DFT results

Compound	Theory	Remark	RA [fΩ m²]	Mean reflection coefficient for electrons arriving from the (55-1) grain [%]	Mean reflection coefficient for electrons arriving from the (117) grain [%]	Landauer conductance per unit cross-sectional area [×10¹⁵ S/m²]
Σ3(55-1)/(117)[1-10] asymmetric tilt GB in bcc W	r2SCAN + Landauer transport	this method missed its lab check; may not be converged	1.57	55.2	58.8	0.3623